- Hf3Ti2In4 (space group #12): DFT (r2SCAN) elastic constant C11 175 GPa, elastic constant C12 90.7 GPa, elastic constant C13 53.1 GPa, elastic constant C22 128 GPa, elastic constant C23 88.1 GPa, elastic constant C33 158 GPa